Calculated properties

With r2SCAN, from the Fermi surface, we obtain for orthorhombic PtGe₄ (Ccce) a mean plasma frequency of 2.72 eV.
Calculations on rhombohedral Ag₇Co₇Au₆Rh₆O₂₆ (R-3) with r2SCAN+U yield a volume of 11.8 Å³ per atom.
Calculations on cubic Sc₃GaB (Pm-3m) with DFT-PBEsol yield a volume of 19.1 Å³ per atom.
With r2SCAN+rVV10, we obtain for an orthorhombic La₂ZrS₅(110) slab (Pnma) a surface energy of 0.91 J/m².